1. Y4GaC2S in P-6m2: r2SCAN volume 20 Å³ per atom
2. CGe3La5 in P6_3/mcm: r2SCAN permittivity at 633 nm (ε1) 9.0, permittivity at 633 nm (ε2) 15